formula	symmetry	case	method	remark	result
amorphous mixed oxide of indium, gallium and zinc in the atomic proportions 3:1:2	-	In atom (bonded to 4 O and 1 H; to 5 O without the defect; 1.94 Å from the defect) at an O vacancy holding one H (charge +1; as H on metal; the missing O was bonded to 3 In and 1 Ga; nearest metals In at 2.0 Å, In at 2.2 Å, In at 2.3 Å, Ga at 2.8 Å and Zn at 3.2 Å)	LAK on r2SCAN geometries	such values missed their lab check, which had only other elements; a learned potential made the glass	quadrupole coupling C_Q of ¹¹⁵In -105 MHz
hexagonal Ru	No. 194	Te_{Ru}	RPBE + defect scattering theory	-	residual resistivity in the dilute limit (averaged over directions) 8.94 μΩ cm per at.%
orthorhombic BiPd3	No. 51	r²SCAN geometry, cell setting with c < b < a	HSE06 + Boltzmann transport with a constant mean free path	the same calculation in r2SCAN missed its lab check	apparent carrier density from the size of the mean Hall coefficient at 295 K 13.9 ×10²² cm⁻³; Hall mobility at 295 K per nm of mean free path 0.238 cm²/(V s)
regular O site near the interface between amorphous In2O3 and amorphous HfO2 on top of it	-	1.0 Å into the amorphous HfO2 from interface 1, total charge +1, reaction: O-H → H on another O, sought towards the channel's middle	HSE06	one path at one site in one model; the start is hardly a minimum; not checked against measurements	forward barrier 0.01 eV; reaction energy (final less initial state) -0.58 eV
SiI2OC(CH3)(CHC(CH3)(O)) surface species on Si-terminated CoSi2(111)	-	-	rev-vdW-DF2	-	longest C-C bond length within the adsorbate 1.52 Å; longest C-O bond length within the adsorbate 1.44 Å; O-Si bond length within the adsorbate 1.67 Å; longest Si-I bond length within the adsorbate 2.61 Å
α-AlF3	-	Ni_{Al}	HSE06	less sure for a partly filled d or f shell; the host's gap may be too narrow; this method missed its lab check	transition level above valence band (+1/0) 1.23 eV; transition level below conduction band (+1/0) 9.31 eV; transition level above valence band (0/-1) 3.61 eV; transition level below conduction band (0/-1) 6.93 eV
the aqueous cleavage of the Ge-Si bond of GeH(SiH3)F-SiH3 (a cluster model of SiGe) by HF	-	3 further explicit waters, etchant at 1 mol/L, associative path	ωB97M-V/SMD//B3LYP-D4	this method missed its lab check	Gibbs energy of the reactant complex relative to the separated reactants (25 °C) 20.4 kJ/mol; Gibbs energy of the intermediate relative to the separated reactants (adduct, 25 °C) 40.4 kJ/mol; Gibbs energy of the second transition state relative to the separated reactants (Ge-Si breaks and H transfer, 25 °C) 154.7 kJ/mol; Gibbs energy of the product complex relative to the separated reactants (25 °C) -10.8 kJ/mol
model 2 of the a-SiO2/a-InGaZnO4 interface with a nearby oxygen vacancy	-	1.8 Å into the amorphous SiO2 from interface 1, total charge 0, reaction: Si-Si + H2 → Si-H + H-Si	r2SCAN	one path at one site in one model; only H's modes are counted; not checked against measurements	zero-point correction to the forward barrier (with hydrogen) 0.001 eV; zero-point correction to the forward barrier (with deuterium) 0.001 eV; zero-point correction to the reverse barrier (with hydrogen) -0.121 eV; zero-point correction to the reverse barrier (with deuterium) -0.085 eV; zero-point correction to the reaction energy (with hydrogen) 0.122 eV; zero-point correction to the reaction energy (with deuterium) 0.086 eV